## Ca6Ir7Al16 in Fm-3m, No. 225
r2SCAN results
real part of the dielectric function at 633 nm: -4.1
imaginary dielectric function ε2(633 nm): 16

## Ag2AsS2 in C2/m, No. 12
r2SCAN results
real part of the dielectric function at 633 nm: 5.2
imaginary dielectric function ε2(633 nm): 3.6

## MgAl2 in Fd-3m
r2SCAN results
real part of the dielectric function at 633 nm: -41
imaginary dielectric function ε2(633 nm): 31

## Y2Al in Pnma, No. 62
r2SCAN results
real part of the dielectric function at 633 nm: -1.1
imaginary dielectric function ε2(633 nm): 18

## Y3ZrP4 in Cmmm, No. 65
r2SCAN results
real part of the dielectric function at 633 nm: 9.6
imaginary dielectric function ε2(633 nm): 8.4

## Mg6PdSn in P4/mmm, No. 123
r2SCAN results
real part of the dielectric function at 633 nm: -20
imaginary dielectric function ε2(633 nm): 22

## SrMg11Ni in C2/m, No. 12
r2SCAN results
real part of the dielectric function at 633 nm: -20
imaginary dielectric function ε2(633 nm): 17

## NiCu3Al4 in P4/mmm, No. 123
r2SCAN results
real part of the dielectric function at 633 nm: -10
imaginary dielectric function ε2(633 nm): 32